Computed values

- silicon (111) surface with one Si–H bond per top-layer atom, reaction Si-H* + Si2Cl6 → Si-Si(SiCl3)Cl2* + HCl (ligand exchange on a hydrogen-ended surface; SiCl3 = trichlorosilyl), 1.15 nm² cell: transition-state theory on rev-vdW-DF2//r²SCAN+rVV10 (remark: not checked against measurements) log10 of the number of barrier crossings per second per free site from the gas at 1 Torr and 100 °C -24.1, log10 of the number of barrier crossings per second per free site from the gas at 1 Torr and 200 °C -18.9, log10 of the number of barrier crossings per second per free site from the gas at 1 Torr and 300 °C -15.4, log10 of the number of barrier crossings per second per free site from the gas at 1 Torr and 400 °C -13.0, log10 surface reaction rate constant (s⁻¹, from the adsorbed state, 100 °C) -16.3, log10 surface reaction rate constant (s⁻¹, from the adsorbed state, 200 °C) -10.2